Calculated properties

Compound & Symmetry & Method & Result \\
\hline
CsTiS2 & Ama2 & r2SCAN+rVV10 & Ti–S nearest-neighbor distance 2.33 Å; Cs–S nearest-neighbor distance 3.51 Å \\
rhombohedral Ac₆TcO₁₂ & R3̄, #148 & r2SCAN shifted to the HSE06 gap & computed excess of the optical onset over the energy gap 0.09 eV; E_onset (direct absorption, α = 10/μm) 3.34 eV; absorption coefficient at 589 nm from direct transitions 0.00 per μm; maximum theoretical PV efficiency for a 0.5-micrometer-thick absorber (direct absorption only) 10.5 % \\